Calculated properties

Crystal  Space group  Method  Remark  Surface energy [J m-2]
Ga6La4Rh7(211) slab  #229  DFT (r2SCAN)  perhaps lowered by a distortion  1.2